First-principles data

Calculations on Sc2Pt8GaSb (R3m) with GGA-PBEsol yield a lattice constant a of 5.260 Å, a lattice constant c of 26.09 Å, a density of 14.68 g/cm³, a mean distance to the nearest neighbour of 2.696 Å, a shortest distance from Sc to its first shell of neighbours of 2.826 Å and a longest distance from Sc to its first shell of neighbours of 3.529 Å.